First-principles data

According to HISS, a neutral N interstitial defect in ScGe3 in Cmcm, #63 (cell size N_atoms = 32) has a DOS near E_F (about ±0.4 eV) of 0.248 states/eV per atom.
According to LDA, Sc4InGaN2 in P-6m2 has a DOS near E_F (about ±0.4 eV) of 0.541 states/eV per atom.
At the r2SCAN level, a substitutional Sn impurity at the Co site in Co2B in I4/mcm, #140 (1 of 16 replaced) shows a DOS near E_F (about ±0.4 eV) of 0.611 states/eV per atom, a spin polarisation in the vicinity of the Fermi level of -56.41 %, a cell spin magnetic moment of 17.4 μ_B and a maximum atom-resolved spin moment of 1.589 μ_B.
According to HSEsol, a neutral Si-on-Sn antisite (next to 4 Sn) in SiSn in P2/m (24-atom cell) has a DOS near E_F (about ±0.4 eV) of 0.070 states/eV per atom.
At the r²SCAN+SOC level, a substitutional Zr impurity at the Ta site in TiNb2TaC4 in P4/mmm, #123 (1 of 4 replaced) shows a DOS near E_F (about ±0.4 eV) of 0.330 states/eV per atom.
According to r2SCAN, a neutral Zn-site vacancy (site 1 of 2) in CaZnGe in P-6m2, #187 (cell size N_atoms = 36) (remark: doubtful: the average over energy may be far from the value at the Fermi level itself, and can even change the other way) has a DOS near E_F (about ±0.4 eV) of 0.276 states/eV per atom.
At the HSE06 level, a substitutional Br impurity at the S site in Zr3N2S in P63/mmc, #194 (1 of 6 replaced) (remark: doubtful: the cell isn't fully relaxed) shows a DOS near E_F (about ±0.4 eV) of 0.233 states/eV per atom.
According to r2SCAN, a substitutional Ag impurity at the Zn site (9-fold site) in Pt2Zn3Sn2 in P63/mmc, #194 (1 of 18 replaced) has a DOS near E_F (about ±0.4 eV) of 0.271 states/eV per atom.
At the HSEsol level, PtNi3Cu2Al4 in P3m1 shows a DOS near E_F (about ±0.4 eV) of 0.357 states/eV per atom.
At the HSEsol level, a substitutional Sb impurity at the Ge site in La2Rh3Ge in P63/mmc, #194 (1 of 6 replaced) shows a DOS near E_F (about ±0.4 eV) of 0.510 states/eV per atom.
At the PBEsol level, Mg2NiIn8 in P4/mmm, #123 shows a DOS near E_F (about ±0.4 eV) of 0.416 states/eV per atom.
According to LDA, a neutral Ag-site vacancy (site 3 of 3) in PtAg5 in P4/mmm, #123 (cell size N_atoms = 24) has a DOS near E_F (about ±0.4 eV) of 0.415 states/eV per atom.
According to PBEsol, ordered LaZn0.5Cd0.5Si in C2, #5 has a DOS near E_F (about ±0.4 eV) of 0.656 states/eV per atom.
At the HSE06 level, YRhPtSi2 in P4/nmm, #129 shows a DOS near E_F (about ±0.4 eV) of 0.265 states/eV per atom.
At the r²SCAN+rVV10+SOC level, Pd substituting for Pt in Zr2PtNi2 in P4/mbm (1 in 6) shows a DOS near E_F (about ±0.4 eV) of 0.639 states/eV per atom.
At the PBEsol level, Ta substituting for Sc in ScAg2Sb in P4/mmm (1 in 8) shows a DOS near E_F (about ±0.4 eV) of 0.354 states/eV per atom.
According to HSE06, Si5C in Cm, #8 has a DOS near E_F (about ±0.4 eV) of 0.016 states/eV per atom.
At the r²SCAN-L level, RbO8 in C2/m, #12 (remark: doubtful: the average over energy may be far from the value at the Fermi level itself, and can even change the other way) shows a DOS near E_F (about ±0.4 eV) of 0.429 states/eV per atom.
At the LAK level, a neutral Zr-on-Ir antisite defect in Zr4IrGa in I422, #97 (cell size N_atoms = 24) shows a DOS near E_F (about ±0.4 eV) of 0.951 states/eV per atom.
At the HSE06 level, Sr2PtI in P21/m, #11 shows a DOS near E_F (about ±0.4 eV) of 0.331 states/eV per atom.
At the r2SCAN level, V2Pd3 in I4/mmm, #139 shows a DOS near E_F (about ±0.4 eV) of 0.932 states/eV per atom.
At the PBEsol level, a neutral Pd-site vacancy in Ti4Co3Pd in R-3m, #166 (cell size N_atoms = 32) shows a DOS near E_F (about ±0.4 eV) of 1.216 states/eV per atom, a spin polarisation in the vicinity of the Fermi level of 4.89 % and a maximum atom-resolved spin moment of 0.907 μ_B.
According to r²SCAN+D3(BJ), a substitutional Ir impurity at the Al site in B20 PtAl (1 of 32 replaced) has a DOS near E_F (about ±0.4 eV) of 0.251 states/eV per atom.
At the r²SCAN+SOC level, a substitutional Ta impurity at the Sr site in SrHgPb in Cmc21, #36 (1 of 8 replaced) shows a DOS near E_F (about ±0.4 eV) of 0.361 states/eV per atom.
According to r²SCAN+SOC, a neutral Cu-site vacancy in Ba2MgCu2 in P4/mbm, #127 (cell size N_atoms = 40) (remark: doubtful: the cells may differ in a second way, such as a distortion that only some of them made, so their differences needn't come from the stated change) has a DOS near E_F (about ±0.4 eV) of 0.723 states/eV per atom.
According to r²SCAN-L, a neutral C interstitial defect in YTa2N4 in Cmcm, #63 (cell size N_atoms = 42) has a DOS near E_F (about ±0.4 eV) of 0.027 states/eV per atom.
At the r2SCAN level, a neutral Se-site vacancy (6-fold site) in CaY6Se8 in Fm-3m, #225 (cell size N_atoms = 60) (remark: doubtful) shows a DOS near E_F (about ±0.4 eV) of 0.348 states/eV per atom.
According to LDA, a substitutional Nb impurity at the Pt site in PtTe2 in P-3m1, #164 (dopant: Nb, 5.56%) has a DOS near E_F (about ±0.4 eV) of 0.454 states/eV per atom.
According to BEEF-vdW, Mo2AsS2 in P-1, #2 has a DOS near E_F (about ±0.4 eV) of 0.383 states/eV per atom.
According to WC, rock salt TiC in Fm-3m, #225 has a DOS near E_F (about ±0.4 eV) of 0.153 states/eV per atom.
According to HISS, Ba2PtGa in R3m, #160 has a DOS near E_F (about ±0.4 eV) of 0.756 states/eV per atom.
According to HSE06, a neutral Cu-site vacancy (6-fold site) in Y2Ni2Cu3 in C2/m, #12 (cell size N_atoms = 28) has a DOS near E_F (about ±0.4 eV) of 0.425 states/eV per atom.